[r2SCAN+D3(BJ)] dicalcium nitride (Ca2N) (R-3m, #166): mean density of states in a window of roughly ±0.2 eV centred on EF = 0.283 states/eV per atom, mean magnitude of the group velocity on the Fermi surface = 4.882 10⁵ m/s
[GGA-PBE] CdZnSSe (Amm2, #38): mean density of states in a window of roughly ±0.2 eV centred on EF = 0.202 states/eV per atom, mean magnitude of the group velocity on the Fermi surface = 3.793 10⁵ m/s
[LDA] ReMoO6 (P4/mmm), +2% biaxial strain in the (001) plane, other dimensions held: mean density of states in a window of roughly ±0.2 eV centred on EF = 0.159 states/eV per atom, strain energy = 21.01 meV/atom, mean in-plane normal stress in the tension-positive convention = 12.33 GPa
[GGA-PBE] Sr2TiRuO6 (I4/m, #87), +0.5% isotropic strain within the (001) plane: mean density of states in a window of roughly ±0.2 eV centred on EF = 0.248 states/eV per atom, degree of spin polarisation around EF = -80.40 %, largest on-site spin moment = 1.373 μB, strain energy = 0.487 meV/atom, mean in-plane normal stress in the tension-positive convention = 1.523 GPa
[LAK] ZrWC2 (P-6m2, #187), +2.4% uniaxial deformation along [1-100]: mean density of states in a window of roughly ±0.2 eV centred on EF = 0.549 states/eV per atom, mean magnitude of the group velocity on the Fermi surface = 3.103 10⁵ m/s
[LDA] C54 titanium disilicide (Fddd, #70), -2% isotropic strain within the (001) plane: mean density of states in a window of roughly ±0.2 eV centred on EF = 0.360 states/eV per atom, mean in-plane normal stress in the tension-positive convention = -8.113 GPa
[LDA] TiTaGe2Si2 (C2, #5): mean density of states in a window of roughly ±0.2 eV centred on EF = 0.290 states/eV per atom
[r²SCAN] InGaBi2 (P-4m2, #115), in the InGaSb2 lattice (remark: doubtful): mean density of states in a window of roughly ±0.2 eV centred on EF = 0.037 states/eV per atom
[GGA-PBEsol] platinum silicide (PtSi) (Pmmn, #59), in the NiSi lattice: mean density of states in a window of roughly ±0.2 eV centred on EF = 0.093 states/eV per atom, VRH shear modulus G = 147.0 GPa, VRH-averaged elastic modulus E = 406.1 GPa, Poisson's ratio (Hill) = 0.382, polycrystalline longitudinal sound velocity = 6.844 km s⁻¹, vt (polycrystal) = 2.995 km s⁻¹
[PBEsol+SOC] ScBP2 (P-3m1, #164): mean density of states in a window of roughly ±0.2 eV centred on EF = 0.273 states/eV per atom
[GGA-PBEsol] HfMoCN (R3m, #160): mean density of states in a window of roughly ±0.2 eV centred on EF = 0.506 states/eV per atom
[GGA-PBE] AuCrS2 (R-3m, #166) (remark: not the ground state; doubtful): mean density of states in a window of roughly ±0.2 eV centred on EF = 0.159 states/eV per atom, degree of spin polarisation around EF = 94.78 %
[r2SCAN+D3(BJ)-ATM] ThSn (Pm-3m, #221): mean density of states in a window of roughly ±0.2 eV centred on EF = 1.602 states/eV per atom, mean magnitude of the group velocity on the Fermi surface = 3.699 10⁵ m/s
[LDA] Pb2SbVO6 (Amm2, #38), +2% uniaxial deformation along [010]: mean density of states in a window of roughly ±0.2 eV centred on EF = 0.349 states/eV per atom, degree of spin polarisation around EF = 82.94 %, largest on-site spin moment = 1.245 μB
[GGA-PBE] In2NP (R3m, #160): mean density of states in a window of roughly ±0.2 eV centred on EF = 0.121 states/eV per atom
[GGA-PBEsol] shandite-type Ni3Pb2Se2 (R-3m), -0.75% biaxial strain in the (10-10) plane: mean density of states in a window of roughly ±0.2 eV centred on EF = 0.551 states/eV per atom, strain energy = 0.668 meV/atom, mean in-plane normal stress in the tension-positive convention = -0.752 GPa
[r²SCAN] Ag5CuSn2 (Pmm2), +3% uniaxial strain along [100], other dimensions held: mean density of states in a window of roughly ±0.2 eV centred on EF = 0.281 states/eV per atom, strain energy = 6.062 meV/atom, uniaxial tensile stress (negative in compression) = 3.364 GPa
[WC] B11 TiAg, P = 6 GPa (remark: doubtful): mean density of states in a window of roughly ±0.2 eV centred on EF = 0.501 states/eV per atom, mean magnitude of the group velocity on the Fermi surface = 3.510 10⁵ m/s
[rev-vdW-DF2] CdSiPCl (P3m1, #156) (remark: doubtful): mean density of states in a window of roughly ±0.2 eV centred on EF = 0.189 states/eV per atom
[PBE+D3(BJ)] Li2MgBi (P4/mmm, #123): mean density of states in a window of roughly ±0.2 eV centred on EF = 0.239 states/eV per atom, mean magnitude of the group velocity on the Fermi surface = 8.394 10⁵ m/s
[LDA] SbB3N4 (Pmm2, #25): mean density of states in a window of roughly ±0.2 eV centred on EF = 0.214 states/eV per atom
[GGA-PBEsol] CsFe2SiAs (I4mm, #107), (001) biaxial strain, ε∥ = +1.5%, ε⊥ = 0: mean density of states in a window of roughly ±0.2 eV centred on EF = 0.965 states/eV per atom, degree of spin polarisation around EF = -72.08 %, largest on-site spin moment = 1.320 μB, strain energy = 2.696 meV/atom, mean in-plane normal stress in the tension-positive convention = 1.333 GPa
[GGA-PBE] CoAgAl2 (P4/mmm, #123), -3.6% isotropic strain within the (001) plane: mean density of states in a window of roughly ±0.2 eV centred on EF = 0.391 states/eV per atom, mean magnitude of the group velocity on the Fermi surface = 5.820 10⁵ m/s, degree of spin polarisation around EF = 31.99 %, largest on-site spin moment = 0.373 μB
[r2SCAN+rVV10] Pb3SiC2 (P3m1, #156): mean density of states in a window of roughly ±0.2 eV centred on EF = 0.259 states/eV per atom